r2SCAN predicts that Co (cobalt) (P6/mmm) has a worst-axis resistivity scaling figure of merit ρ_0 × λ of 7.16 ×10⁻¹⁶ Ω m² and a spin polarization P of the electric current of 46 %.

r2SCAN+U gives Li5Mn3Cr2O10 (P-1) a total magnetic moment per atom of 0.00 μ_B/atom.

r2SCAN gives Ca2Rh2Al3 (C2/m) an elastic shear modulus of 39.7 GPa, a Young's modulus of 101 GPa, a ν of 0.28, a density of 4.39 g/cm³, a bulk modulus of 71.0 GPa and a universal anisotropy index A^U of 1.4.

r2SCAN+U predicts that Co3Sb(PO4)4 (Pm) has a total magnetic moment per atom of 0.00 μ_B/atom.

r2SCAN gives La2AgAl3 (P63/mmc) an interband part of Im ε(ω) at a photon energy of 3 eV of 14 and an interband part of Im ε(ω) at a photon energy of 5 eV of 7.6.

r2SCAN+U+rVV10 predicts that CsMo3Br3Cl4 (P-31c) has a formation energy per atom of -0.99 eV/atom.

r2SCAN predicts that Y6ZnIn5 (Cmmm) has a formation energy per atom of -0.57 eV/atom.

r2SCAN predicts that PdGaO2 (R-3m) has a small-sphere absorption in water over the 400–700 nm range of 29 μm²/μm³ and a small-sphere absorption in water over the 700–1350 nm range of 13 μm²/μm³.